Calculated properties

baddeleyite-type hafnium(IV) oxide, Sr–Ta defect pair (Sr$_{Hf}$–Ta$_{Hf}$) | hybrid DFT (HSE06) | binding energy (positive if they attract) (Fermi level at mid-gap): 0.63 eV | binding energy (positive if they attract) (Fermi level at the conduction band's bottom): -0.27 eV